compound; space group; system; method; remark; calculated minimum direct band gap [eV]
hexagonal AlVC2; P63mc, No. 186; (10-10) surface plane, 14.3 Å thick film; DFT-PBEsol; doubtful: the gap is so narrow that the bands may be crossed or inverted; 0.139